Calculated properties

rev-vdW-DF2 gives the band of the bend of OH bonded to Si (the higher in wavenumber of 2 such; one mode per cell) at the reacting site after the step Zn-O-H* + Hf(NMe2)4 → Zn-O-Hf(NMe2)3* + HNMe2 (earlier: ZnMe2 binds at O-H and loses Me as CH4, then H2O replaces the grafted group's Me with OH, releasing CH4) on α-cristobalite SiO<sub>2</sub>(101) surface with 4.9 single silanol groups per nm² (1.6 nm² cell) (remark: such values missed their lab check in r2SCAN+rVV10; the product may have lower forms) a harmonic wavenumber of 1159 cm-1.